- Ir(111) surface with a 1/4 ML (2×2) oxygen overlayer in fcc hollow sites, C atom (bonded to 2 H and 2 C; one of 5 alike) of intact adsorbed (1,5-cyclooctadiene)(ethylcyclopentadienyl)iridium, coverage = 0.98/nm2: PBEsol ΔSCF on r²SCAN+rVV10 geometries (remark: its lab check passed, but had no case like this; the hole is probably overscreened in this small cell; a charge-transfer final state, so the main line may lie higher) BE(C 1s) relative to the Fermi edge with single-line experimental calibration 285.39 eV
- low-cristobalite SiO2 (101) facet terminated by single silanols at 4.9/nm², C atom (in C2H6Al; bonded to 2 H, C and Al) of the adsorbed product of the step O-AlEt2* → O-AlHEt* + CH2=CH2 (earlier: AlEt3 monomer binds at O-H and loses Et as C2H6), coverage = 0.61/nm2: r²SCAN ΔSCF on r²SCAN+rVV10 geometries (remark: its lab check passed, but had no case like this; the product may have lower forms) C 1s binding energy (referenced to the vacuum level of the adsorbate-free surface, calibrated to one measured line) 288.86 eV
- hydroxylated anatase TiO2(001) surface (4.7 terminal OH/nm²), C atom (in C7H18NSi, which has no bond to the surface; bonded to 2 H, N and C; one of 2 alike) of reacted trimethyl(pyrrolidino)silane (turned into C7H18NSi (with H from the slab, with no bond to the surface)), coverage = 0.78/nm2: PBEsol ΔSCF on r²SCAN+rVV10 geometries (remark: its lab check passed, but had no case like this; the real surface's full reconstruction is left out; other products may be lower) C 1s binding energy (referenced to the vacuum level of the adsorbate-free surface, calibrated to one measured line) 291.93 eV
- a-Al2O3 with OH coverage of 7.2 nm⁻², C atom (in C12H33N4Zr; bonded to 3 H and C; C-C 1.51 Å) of reacted Zr(NEtMe)4 (turned into C12H33N4Zr (with H from the slab, on O)), coverage = 0.45/nm2: r²SCAN ΔSCF on r²SCAN+rVV10 geometries (remark: its lab check passed, but had no case like this; one small patch, and a learned potential made the glass; the surface is metastable, as it has a lower form; other products may be lower) C 1s binding energy (referenced to the vacuum level of the adsorbate-free surface, calibrated to one measured line) 290.51 eV